1. luzonite Cu3AsS4, point defect In_Cu (site 1 of 2), 1 in 12: HSE06 (remark: doubtful: the run may have ended in a false, metastable or unconverged electronic or spin state) density of states within about 0.4 eV of the Fermi level 0.151 states/eV per atom
2. Al8NbHf3 [Cm, no. 8], point defect Zn_Al (site 2 of 4), 1 in 24: HSE06 density of states within about 0.4 eV of the Fermi level 0.285 states/eV per atom
3. VZr2Se6 [C2/m, no. 12]: HSE06+D3(BJ) (remark: doubtful: the cells may be in different spin or electronic states, so their differences needn't come from the stated change) density of states within about 0.4 eV of the Fermi level 0.105 states/eV per atom, spin polarisation near the Fermi level 51.74 %, largest spin moment on one atom 1.183 μB
4. Cu2Ca2Sr [P4/mbm, no. 127]: PBEsol density of states within about 0.4 eV of the Fermi level 0.704 states/eV per atom
5. IrAl3 [P63/mmc], Pb substituting for Al (3-fold site), 1.85% Pb: r2SCAN density of states within about 0.4 eV of the Fermi level 0.157 states/eV per atom
6. Al4CuRu [I4/mmm, no. 139]: AM05 density of states within about 0.4 eV of the Fermi level 0.470 states/eV per atom
7. LaIr4B4 [P42/n], Al substituting for B, 1 in 16: SG4 density of states within about 0.4 eV of the Fermi level 0.317 states/eV per atom
8. GaW2Si3 [P4mm, no. 99], neutral point defect Vac_W (next to 4 Ga and 6 Si), 24-atom cell: LDA density of states within about 0.4 eV of the Fermi level 0.406 states/eV per atom
9. MoZrHfN3 [P6_3mc, no. 186]: r2SCAN+SOC density of states within about 0.4 eV of the Fermi level 0.462 states/eV per atom
10. Cu8BaP4 [P-1, no. 2], point defect Au_Cu (11-fold site), 1 in 16: HSE06 density of states within about 0.4 eV of the Fermi level 0.240 states/eV per atom
11. Ru6MgAs4 [P-6m2, no. 187], point defect Pt_Ru (4-fold site), 1 in 18: r2SCAN density of states within about 0.4 eV of the Fermi level 0.537 states/eV per atom
12. 2H-NbTe2 [P6_3/mmc, no. 194], neutral point defect Te_i, 24-atom cell: optB88-vdW density of states within about 0.4 eV of the Fermi level 0.484 states/eV per atom
13. W5V4 [I4/mmm, no. 139]: r2SCAN density of states within about 0.4 eV of the Fermi level 0.809 states/eV per atom
14. IrPd3Al4 [R3], Ag substituting for Ir, 1 in 4: PBEsol density of states within about 0.4 eV of the Fermi level 0.337 states/eV per atom
15. NaCl-type YP: r2SCAN density of states within about 0.4 eV of the Fermi level 0.072 states/eV per atom
16. Ga2ZnIr3 [P4/mmm, no. 123]: r2SCAN density of states within about 0.4 eV of the Fermi level 0.186 states/eV per atom
17. LaB2C [R-3m], neutral La vacancy (3-fold site), 48-atom cell: TM density of states within about 0.4 eV of the Fermi level 0.306 states/eV per atom
18. MgIn8 [I4/mmm], Cu substituting for Mg, 1 in 4: HSE06 density of states within about 0.4 eV of the Fermi level 0.402 states/eV per atom
19. Y3LaCa4Te7S [Cm, no. 8], far pair: PBEsol density of states within about 0.4 eV of the Fermi level 0.426 states/eV per atom, interaction energy of the pair (negative for attraction) 0.042 eV
20. Zr4Mo4CN7 [Pm], neutral N vacancy (site 1 of 7), 32-atom cell: r2SCAN density of states within about 0.4 eV of the Fermi level 0.393 states/eV per atom
21. Nb3B4 [C2/m, no. 12], vanadium substituting for Nb (7-fold site), 1 in 15: PBEsol density of states within about 0.4 eV of the Fermi level 0.308 states/eV per atom
22. Al5Ni2PtCo2 [P4mm, no. 99], neutral point defect Pt_Al (next to 5 Al, 4 Ni and 4 Pt), 40-atom cell: r2SCAN density of states within about 0.4 eV of the Fermi level 0.462 states/eV per atom
23. Mg8Hf3ZrPb4 [I4/mmm]: PBEsol density of states within about 0.4 eV of the Fermi level 0.505 states/eV per atom, shear modulus (Hill average) 44.28 GPa, Young's modulus (Hill average) 109.1 GPa, highest zone-centre vibration of the computed cell 275.6 cm⁻¹, energy of mixing from Mg2HfPb and Mg2ZrPb in the P4/mmm structure -0.006 meV/atom, Poisson's ratio (Hill average) 0.232
24. Al3Nb4 [Cmmm, no. 65]: PBEsol density of states within about 0.4 eV of the Fermi level 0.817 states/eV per atom